Simulation summary

[r2SCAN+rVV10] Cu(111) (clean surface), HfI4 adsorbed on a full inhibitor layer of acetic acid (bound by AcOH → C2H3O2* + ½ H2; 6.7 per nm²), 1.48 nm² of surface per supercell: shortest distance from the molecule's I to an inhibitor's H = 3.27 Å, height of the precursor's Hf above the undisturbed layer's top heavy atom = 3.9 Å, net Bader charge of the adsorbed molecule = 0.01 e